{"formula": "cubic LaY3", "sg": "Pm-3m", "xc": "r²SCAN+rVV10", "atomic volume [A^3/atom]": 33.9}
{"formula": "orthorhombic NaZr2TiN4", "sg": "Cmmm", "xc": "a learned potential, Reuss's bound at 300 K, on a structure that the potential relaxed and DFT didn't", "K_R (300 K, MLIP) [GPa]": 220.3}
{"formula": "Rb2AuTl", "sg": "I4/mmm", "xc": "DFT-r2SCAN", "width of the transparency window above the lowest plasmon [eV]": 0.29, "spectral width of the hyperbolic region [eV]": 0.00, "metric chroma (C*)": 4, "lightness L*": 59, "redness (a*)": -4, "color coordinate b*": 1}
{"formula": "Ni2CoTeO6", "sg": "R3", "xc": "r²SCAN+U", "magnetization M [Bohr magnetons per atom]": 0.00}
{"formula": "monoclinic Rb2Hg3Sn2F12", "sg": "C2/m", "xc": "DFT-HSE06", "computed E_g (direct) [eV]": 3.46}
{"formula": "tetragonal Bi2TaO4(AsO4)", "sg": "I-4", "xc": "DFT-r2SCAN", "magnetization M [Bohr magnetons per atom]": 0.00}
{"formula": "cubic Li2MgHg", "sg": "F-43m", "xc": "DFT-r2SCAN", "second-highest principal plasma energy divided by the highest": 1}
{"formula": "orthorhombic Al5SbAs4", "sg": "Imm2", "xc": "DFT-HSE06", "computed VBM–CBM gap [eV]": 1.48}
{"formula": "chalcopyrite ZnSiAs2", "sg": "I-42d", "xc": "r²SCAN+rVV10", "static k value": 12.5}
{"formula": "cubic ScKrF3", "sg": "Pm-3m", "xc": "rev-vdW-DF2", "E_f [eV/atom]": -3.10}
{"formula": "tetragonal CdGa2SiAs4", "sg": "I-42m", "xc": "DFT-HSE06", "magnetization M [Bohr magnetons per atom]": 0.00}
{"formula": "orthorhombic Sn2SeBr2", "sg": "Pmn2_1", "xc": "r²SCAN+rVV10", "atomic volume [A^3/atom]": 31.0}